Simulation summary

Formula, Case, Method, Remark, Result
polar Pca2_1 HfO2(001) slab between the Ta faces of two TaN(111) electrodes shorted together, "monodomain film of 8 cation layers, rocksalt TaN electrodes strained to the film lattice, sharp interfaces, P relative to cubic fluorite", RPBE on r2SCAN+rVV10 geometries, the same calculation in r2SCAN+rVV10 missed its lab check; an electrode reconstructed; includes any change in the interface's bonding, change in the electron barrier on polarization switching (pointing away from the electrode minus toward it) -0.63 eV
short-circuited TiN(111)/GaN(0001)/TiN(111) capacitor with a wurtzite film and N-terminated electrodes, "monodomain ferroelectric 8 cation layers thick, rocksalt-structured TiN strained to be commensurate with it, sharp interfaces", r2SCAN+rVV10, this method missed its lab check; the electrode is strained by up to 6.6%; an electrode reconstructed; sensitive to the k-mesh; includes any change in the interface's bonding, "change in the electron barrier on polarization switching (pointing away from the electrode minus toward it) 0.10 eV; change in the electron barrier on polarization switching (pointing away from the electrode minus toward it, scaled to a thick film) 0.10 eV; effective screening length 0.003 Å"
ferroelectric t-KNbO3(001) (P4mm) between (001)-oriented iridium plates with no voltage across them, "17 cation planes thick, ending in NbO2, fcc Ir strained to fit the film, abrupt single-domain model", TASK on r2SCAN+rVV10 geometries, "the same calculation in r2SCAN+rVV10 missed its lab check; sensitive to the k-mesh; carriers spilled into the film in r2SCAN+rVV10, so barriers and fields reflect a pinned band edge, not the interface; includes any change in the interface's bonding", change in the electron barrier on polarization switching (pointing away from the electrode minus toward it) 0.88 eV
P4mm BaTiO3(001) ferroelectric capacitor with RuO2-terminated SrRuO3(001) top and bottom electrodes in short circuit, "17 cation planes thick, ending in BaO, cubic perovskite SrRuO3 strained to fit the film, abrupt single-domain model, with Ca in place of all the outermost cations at its top interface, at the bottom electrode", PBEsol on r2SCAN+rVV10 geometries, "the same calculation in r2SCAN+rVV10 missed its lab check; sensitive to spin; a band edge may be pinned at the Fermi level; a band edge is near the Fermi level in r2SCAN+rVV10, so carriers may spill into the film; includes any change in the interface's bonding", change in the electron barrier on polarization switching (pointing away from the electrode minus toward it) 0.73 eV
"short-circuited metal-insulator-metal stack (metal: Al(111), insulator: wurtzite Al0.67Sc0.33N(0001))", "12 cation layers thick, ordered alloy with minority cations in zigzag chains, fcc Al strained to match the film, abrupt interfaces, single domain", RPBE on r2SCAN+rVV10 geometries, the same calculation in r2SCAN+rVV10 missed its lab check; an electrode reconstructed; includes any change in the interface's bonding, change in the electron barrier on polarization switching (pointing away from the electrode minus toward it) -0.18 eV
polar Pca2_1 Hf0.5Zr0.5O2(001) slab between the Ti faces of two TiN(111) electrodes shorted together, "8 cation planes thick, ordered alloy, rock-salt TiN strained to fit the film, abrupt single-domain model, polarization counted from cubic fluorite, with 1/6 O removed for each outermost cation at its top interface, at the top electrode", TASK on r2SCAN+rVV10 geometries, "the same calculation in r2SCAN+rVV10 missed its lab check; a band edge is near the Fermi level in r2SCAN+rVV10, so carriers may spill into the film; includes any change in the interface's bonding", change in the electron barrier on polarization switching (pointing away from the electrode minus toward it) 0.72 eV
short-circuited W(110)/Hf0.5Zr0.5O2(001)/W(110) capacitor with a polar Pca2_1 film, "8 cation planes thick, ordered alloy, bcc W strained to fit the film, abrupt single-domain model, polarization counted from cubic fluorite, with Al in place of all the outermost cations and 1/2 O removed for each outermost cation at its top interface, at the bottom electrode", PBEsol with a finer k-mesh on r2SCAN+rVV10 geometries, the same calculation in r2SCAN+rVV10 missed its lab check; includes any change in the interface's bonding, change in the electron barrier on polarization switching (pointing away from the electrode minus toward it) -0.33 eV
ferroelectric t-PbTiO3(001) (P4mm) between (001)-oriented platinum plates with no voltage across them, "17 cation planes thick, ending in TiO2, fcc Pt strained to fit the film, abrupt single-domain model, with Hf in place of all the outermost cations at its top interface, at the bottom electrode", LDA on r2SCAN+rVV10 geometries, the same calculation in r2SCAN+rVV10 missed its lab check; a band edge may be pinned at the Fermi level; includes any change in the interface's bonding, change in the electron barrier on polarization switching (pointing away from the electrode minus toward it) 0.54 eV
a shorted capacitor of tetragonal (P4mm) BaTiO3 (001) between Pt(001) electrodes, "17 cation planes thick, ending in TiO2, at -2% biaxial strain, fcc Pt strained to fit the film, abrupt single-domain model", PBEsol on r2SCAN+rVV10 geometries, "the same calculation in r2SCAN+rVV10 missed its lab check; sensitive to the k-mesh; carriers spilled into the film in r2SCAN+rVV10, so barriers and fields reflect a pinned band edge, not the interface; includes any change in the interface's bonding", change in the electron barrier on polarization switching (pointing away from the electrode minus toward it) 0.67 eV
a shorted capacitor of polar (Pca21) Hf0.5Zr0.5O2 (111) between Rh(111) electrodes, "6 cation planes thick, ordered alloy, fcc Rh strained to fit the film, abrupt single-domain model, polarization counted from cubic fluorite", r2SCAN+rVV10, this method missed its lab check; includes any change in the interface's bonding, "change in the electron barrier on polarization switching (pointing away from the electrode minus toward it) -0.10 eV; change in the electron barrier on polarization switching (pointing away from the electrode minus toward it, scaled to a thick film) -0.09 eV; effective screening length -0.013 Å"
"short-circuited metal-insulator-metal stack (metal: Pt(111), insulator: wurtzite Al0.67Sc0.33N(0001))", "8 cation planes thick, ordered alloy with zigzag chains of the rarer cation, fcc Pt strained to fit the film, abrupt single-domain model, with 2/3 N added for each outermost cation at its top interface, at the top electrode", r2SCAN+rVV10, this method missed its lab check; an electrode reconstructed; includes any change in the interface's bonding, "change in the electron barrier on polarization switching (pointing away from the electrode minus toward it) 0.11 eV; change in the electron barrier on polarization switching (pointing away from the electrode minus toward it, scaled to a thick film) 0.11 eV; effective screening length 0.004 Å"
P4mm BaTiO3(001) ferroelectric capacitor with SrO-terminated SrMoO3(001) top and bottom electrodes in short circuit, "17 cation layers, TiO2-terminated, cubic perovskite SrMoO3 strained to match the film, abrupt interfaces, single domain", PBEsol on r2SCAN+rVV10 geometries, "the same calculation in r2SCAN+rVV10 missed its lab check; carriers spilled into the film in r2SCAN+rVV10, so barriers and fields reflect a pinned band edge, not the interface; includes any change in the interface's bonding", change in the electron barrier on polarization switching (pointing away from the electrode minus toward it) 0.43 eV
a shorted capacitor of polar (Pca21) Hf0.5Zr0.5O2 (001) between Mo(110) electrodes, "8 cation planes thick, ordered alloy, bcc Mo strained to fit the film, abrupt single-domain model, polarization counted from cubic fluorite, with Nb in place of all the outermost cations and 1/2 O added for each outermost cation at its top interface, at the top electrode", PBEsol on r2SCAN+rVV10 geometries, the same calculation in r2SCAN+rVV10 missed its lab check; includes any change in the interface's bonding, change in the electron barrier on polarization switching (pointing away from the electrode minus toward it) 0.41 eV
short-circuited Ru(0001)/ZrO2(001)/Ru(0001) capacitor with a polar Pca2_1 film, "thickness 8 cation layers, hcp-Ru strained to the film's in-plane lattice, single domain, abrupt interfaces, cubic fluorite as the polarization reference", TASK on r2SCAN+rVV10 geometries, the same calculation in r2SCAN+rVV10 missed its lab check; the electrode is strained by up to 5.5%; includes any change in the interface's bonding, change in the electron barrier on polarization switching (pointing away from the electrode minus toward it) -0.25 eV
polar o-phase (Pca21) HfO2(001) capacitor with LaO-terminated LaNiO3(001) top and bottom electrodes shorted together, "8 cation planes thick, cubic perovskite LaNiO3 strained to fit the film, abrupt single-domain model, polarization counted from cubic fluorite", PBEsol on r2SCAN+rVV10 geometries, the same calculation in r2SCAN+rVV10 missed its lab check; the electrode is strained by up to 6.6%; an electrode reconstructed; includes any change in the interface's bonding, change in the electron barrier on polarization switching (pointing away from the electrode minus toward it) 0.27 eV
"short-circuited metal-insulator-metal stack (metal: Mo(110), insulator: wurtzite Al0.67Sc0.33N(0001))", "8 cation planes thick, ordered alloy with zigzag chains of the rarer cation, bcc Mo strained to fit the film, abrupt single-domain model, with 2/3 N added for each outermost cation at its top interface, at the bottom electrode", LDA on r2SCAN+rVV10 geometries, the same calculation in r2SCAN+rVV10 missed its lab check; an electrode reconstructed; includes any change in the interface's bonding, change in the electron barrier on polarization switching (pointing away from the electrode minus toward it) -0.25 eV